First-principles data

Calculations on the elementary step Al(C2H5)Cl2* → Al(C2H5)Cl* + Cl* at the Al/Ni-terminated (110) surface of NiAl with harmonic transition-state theory on r²SCAN+rVV10//rev-vdW-DF2 (remark: the same calculation in rev-vdW-DF2 missed its lab check on barriers; the saddle has no imaginary mode on a rigid slab) yield a log₁₀ of the forward rate constant kf (s⁻¹) at 200 °C of 9.5, a log₁₀ of the forward rate constant kf (s⁻¹) at 300 °C of 10.1, a log₁₀ of the forward rate constant kf (s⁻¹) at 400 °C of 10.5, a 300 °C reverse rate constant per site at unit coverages, log10(k/s⁻¹) of 11.4 and a log10 of the reactive sticking coefficient at 300 °C of 0.0.
Calculations on the elementary step C2H6* → C2H5* + H* at the Al/Co-terminated (110) surface of CoAl with harmonic transition-state theory on RPBE//rev-vdW-DF2 (remark: the reactant is unbound in this method, so this means little) yield a log₁₀ of the forward rate constant kf (s⁻¹) at 200 °C of 3.3, a log₁₀ of the forward rate constant kf (s⁻¹) at 300 °C of 4.7 and a log₁₀ of the forward rate constant kf (s⁻¹) at 400 °C of 5.7.
Calculations on the reaction CH3COH* → CH2COH* + H* on Rh(111) with harmonic transition-state theory on optB88-vdW//rev-vdW-DF2 (remark: the same calculation in rev-vdW-DF2 missed its lab check on barriers) yield a log₁₀ of the forward rate constant kf (s⁻¹) at 200 °C of 6.7, a log₁₀ of the forward rate constant kf (s⁻¹) at 300 °C of 7.6, a log₁₀ of the forward rate constant kf (s⁻¹) at 400 °C of 8.2 and a 300 °C reverse rate constant per site at unit coverages, log10(k/s⁻¹) of 7.6.
With harmonic transition-state theory on rev-vdW-DF2, we obtain for the reaction Ru(PhEt)(chd)* + O* → Ru(cyclo[CH2CHCHCHCHCH])(PhEt)* + OH* on Ru(0001) precovered with 7.5 O per nm² (1.59 nm² cell, PhEt: ethylbenzene, chd: 1,3-cyclohexadiene) (remark: this method missed its lab check on clean surfaces' barriers; may be too fast, as any rise to the separated fragments isn't counted) a log10 k_fwd (s⁻¹ per site, unit coverages) at 200 °C of 3.2, a log10 k_fwd (s⁻¹ per site, unit coverages) at 300 °C of 5.0 and a log10 k_fwd (s⁻¹ per site, unit coverages) at 400 °C of 6.2.
Calculations on SiH4* → SiH3* + H* on Mo(110) precovered with 5.3 Cl/nm² (1.12 nm² of surface per periodic cell) with harmonic transition-state theory on r²SCAN+rVV10//rev-vdW-DF2 (remark: the same calculation in rev-vdW-DF2 missed its lab check on clean surfaces' barriers; the layer rearranges into a higher form than its reference, and a lower one may exist; it may split as it lands) yield a log₁₀ of the forward rate constant kf (s⁻¹) at 200 °C of 12.9, a log₁₀ of the forward rate constant kf (s⁻¹) at 300 °C of 13.0 and a log₁₀ of the forward rate constant kf (s⁻¹) at 400 °C of 13.0.
With harmonic transition-state theory on RPBE//rev-vdW-DF2, we obtain for SiN_ads → N_ads + Si_ads on the (211) surface of iridium a log₁₀ of the forward rate constant kf (s⁻¹) at 200 °C of 5.9, a log₁₀ of the forward rate constant kf (s⁻¹) at 300 °C of 7.2, a log₁₀ of the forward rate constant kf (s⁻¹) at 400 °C of 8.1 and a 300 °C reverse rate constant per site at unit coverages, log10(k/s⁻¹) of 0.9.
Calculations on the reaction TiCp2* + H* → Ti(Cp)* + CpH* on Si-terminated C54-TiSi2(111) with harmonic transition-state theory on optB88-vdW//rev-vdW-DF2 (remark: the same calculation in rev-vdW-DF2 missed its lab check on barriers; the saddle is only one stage's, and another may be higher; DFT didn't follow the whole path) yield a log10 k_fwd (s⁻¹ per site, unit coverages) at 200 °C of -3.9, a log10 k_fwd (s⁻¹ per site, unit coverages) at 300 °C of -1.1, a log10 k_fwd (s⁻¹ per site, unit coverages) at 400 °C of 0.9 and a 300 °C reverse rate constant per site at unit coverages, log10(k/s⁻¹) of -4.7.
With harmonic transition-state theory on r²SCAN+rVV10//rev-vdW-DF2, we obtain for CH3NH2_ads → CH2NH2_ads + H_ads on silicon-terminated CoSi2(111) (remark: the same calculation in rev-vdW-DF2 missed its lab check on barriers) a log₁₀ of the forward rate constant kf (s⁻¹) at 200 °C of -1.3, a log₁₀ of the forward rate constant kf (s⁻¹) at 300 °C of 1.0, a log₁₀ of the forward rate constant kf (s⁻¹) at 400 °C of 2.6, a 300 °C reverse rate constant per site at unit coverages, log10(k/s⁻¹) of 4.5 and a log10 of the reactive sticking coefficient at 300 °C of -4.2.
Calculations on the dissociation of adsorbed SiClN(CH3)2 into adsorbed N(CH3)2 and SiCl on the Si-terminated NbSi2(10-12) surface with harmonic transition-state theory on r²SCAN+rVV10//rev-vdW-DF2 (remark: the same calculation in rev-vdW-DF2 missed its lab check on barriers) yield a log₁₀ of the forward rate constant kf (s⁻¹) at 200 °C of 9.3, a log₁₀ of the forward rate constant kf (s⁻¹) at 300 °C of 10.1, a log₁₀ of the forward rate constant kf (s⁻¹) at 400 °C of 10.6 and a 300 °C reverse rate constant per site at unit coverages, log10(k/s⁻¹) of 6.3.
Calculations on the reaction Ni(acac)* → Ni(CH3C(O)CHC(CH2)O)* + H* on Ni/Si-terminated NiSi(111) (acac: acetylacetonate) with harmonic transition-state theory on rev-vdW-DF2 (remark: this method missed its lab check on barriers; the barrier may be far too high, as the path may not begin at the reactant's lowest pose) yield a log₁₀ of the forward rate constant kf (s⁻¹) at 200 °C of 1.3, a log₁₀ of the forward rate constant kf (s⁻¹) at 300 °C of 3.3, a log₁₀ of the forward rate constant kf (s⁻¹) at 400 °C of 4.7 and a 300 °C reverse rate constant per site at unit coverages, log10(k/s⁻¹) of 2.2.
With harmonic transition-state theory on r²SCAN+rVV10//rev-vdW-DF2, we obtain for the reaction SiHBr2* → SiHBr* + Br* on Si-terminated tetragonal WSi2(112) (remark: the same calculation in rev-vdW-DF2 missed its lab check on barriers; no saddle, as the path falls straight to the products) a log₁₀ of the forward rate constant kf (s⁻¹) at 200 °C of 13.0, a log₁₀ of the forward rate constant kf (s⁻¹) at 300 °C of 13.1 and a log₁₀ of the forward rate constant kf (s⁻¹) at 400 °C of 13.1.
With harmonic transition-state theory on optB88-vdW//rev-vdW-DF2, we obtain for the reaction Al(CH3)2Cl* + TiCl4* → Al(CH3)2Cl2* + TiCl3* on the Al-terminated Al3Ti(110) surface (remark: the same calculation in rev-vdW-DF2 missed its lab check on barriers; an adsorbate has partly split; close to its periodic image, so may depend on the cell's size) a log10 k_fwd (s⁻¹ per site, unit coverages) at 200 °C of 1.5, a log10 k_fwd (s⁻¹ per site, unit coverages) at 300 °C of 3.4 and a log10 k_fwd (s⁻¹ per site, unit coverages) at 400 °C of 4.7.